## YNiIn5 [P4/mmm, No. 123]
DFT (LDA) results
calculated E_gap: 0.00 eV

## Al5PtPd2 [I4/mmm]
optPBE-vdW results
C33: 145.4 GPa
C44: 49.34 GPa
Poisson's ratio from the Hill-averaged bulk and shear moduli: 0.332
longitudinal sound speed in the polycrystalline material: 5.058 km s⁻¹
aggregate shear-wave velocity VS: 2.536 km s⁻¹
θD from the mean sound velocity: 343.0 K

## La2STeH2 [P-3m1, No. 164]
DFT (LDA) results
V/N: 19.1 Å3/atom

## rubidium perrhenate (RbReO4) [I41/a, No. 88], (100) in-plane biaxial strain of +1%
DFT (r2SCAN) results
remark: without LO-TO splitting
highest-frequency Γ mode without LO–TO splitting: 999 1/cm